low-density a-InGaZnO₄ (ρ = 5.24 g/cm³), 9 O atoms (those within 4 Å of the defect) at interstitial H (charge -1; as H on metal; nearest metals Zn at 1.6 Å, Zn at 1.8 Å, Zn at 3.3 Å, Ga at 3.4 Å and Ga at 3.7 Å) by r²SCAN (remark: not checked against measurements; a learned potential made the glass; usually not the lowest form at this charge; without the cell's charged background, about 0.2 eV higher per unit of positive charge) → average initial-state O 1s core-level binding energy shift relative to the same atoms in the defect-free structure -0.01 eV